Computed values

| Compound | Space group | Theory | Result |
|---|---|---|---|
| strontium nickel oxide (SrNi₃O₆) | R3, #146 | r2SCAN+rVV10 | mass density 5.85 g/cm³; decomposition energy (negative if stable) 134 meV per atom; energy of cohesion 4.81 eV/atom |
| half-Heusler NbCoSn | - | HSE06 with spin-orbit coupling | HSE06 direct–fundamental gap difference including SOC 0.12 eV; decrease in the HSE06 bandgap on including SOC 0.03 eV |
| K₂SiAs₂ | Ibam, #72 | r2SCAN+rVV10 | modulus of volume elasticity 26 GPa; shear elastic modulus 12 GPa; tensile modulus 31 GPa |
| thallium aluminum chromium fluoride (Tl₂AlCrF₆) | I4/mmm, #139 | r2SCAN+U | maximum local magnetic moment 3.48 Bohr magnetons; magnetization 0.00 T; energy by which FM order is favored over the best competing order -20 meV per magnetic atom |
| aluminum titanium oxide (AlTiO₃) | R3̄, #148 | r2SCAN | maximum local magnetic moment 0.64 Bohr magnetons; magnetization 0.00 T; energy by which FM order is favored over the best competing order -6 meV per magnetic atom |
| barium magnesium telluride (BaMgTe₂) | Pnma, #62 | r2SCAN+rVV10 | E_f -1.55 eV/atom |
| potassium hexafluorotantalate | P4₂/mcm, #132 | DD-r2SCANH with spin-orbit coupling | DD-r2SCANH minimum direct gap minus fundamental gap 0.02 eV |
| Pb₃Te₂Se | Imm2, #44 | r2SCAN+rVV10 | mean atomic volume 32.7 A^3/atom |